DFT results

We ran one-shot HSE06 on r2SCAN+rVV10 orbitals and geometries on an isolated slab with 8 metal-atom layers built from bulk P42/nmc ZrO2 in the (110) orientation (indexed on a 3.6 × 3.6 × 5.2 Å cell, with 2 × (O replaced by 2 F) on each face per 26 Å² cell) (remark: not checked against measurements) and found that its polymorph energy of the bulk from which the slab was cut, measured from the monoclinic (P21/c) bulk is 96.6 meV per cation.